Simulation summary

Task: estimate the r²SCAN result for Al5Bi3Se3 (space group Pmm2).
Answer: effective mass of electrons 0.10 m₀

Task: estimate the HSE06 result for MgZr$_{2}$Sn (space group P4/mmm, no. 123).
Answer: density of electronic states g(E) within roughly 0.2 eV on either side of the Fermi level 0.644 states/eV per atom and average Fermi velocity 4.625 10⁵ m/s

Q: What does r2SCAN+rVV10+SOC give for LaPdGe$_{2}$Si (space group I4mm, no. 107)?
A: The heat of formation is -0.74 eV/atom.

Task: estimate the r²SCAN result for W$_{2}$AlC (space group P6$_{3}$/mmc, no. 194).
Answer: density 12.83 g/cm³, mean nearest-neighbor separation 2.286 Å, a 2.982 Å, cell parameter along the c axis 13.68 Å and avg. NN distance at the W site (3 neighbors) 2.123 Å

Q: What does MACE-MPA-0 (machine-learned potential) give for Ti$_{2}$CrFe (space group Fm-3m, no. 225)?
A: The min. optical phonon freq. at Γ (imag. as negative) is 221.6 cm^-1.

Q: What does r2SCAN-L give for BeMgCd$_{2}$Te$_{4}$ (space group Cm, no. 8)?
A: The enthalpy of mixing ΔH$_{mix}$ from the Cm end members BeCd$_{3}$Te$_{4}$ and BeMg$_{3}$Te$_{4}$ is 6.031 meV per atom.

Task: estimate the r²SCAN result for cubic GaSb ((111) biaxial strain, ε = +2.4%).
Answer: strain energy E$_{s}$ 11.79 meV per atom and mean in-plane stress σ$_{∥}$ (positive = tensile) 2.678 GPa

Task: estimate the HSE06 result for C49 TiSi$_{2}$ (space group Cmcm, no. 63) (uniaxially strained by +4.5% along [001]).
Answer: min. optical phonon freq. at Γ (imag. as negative) 189.6 cm^-1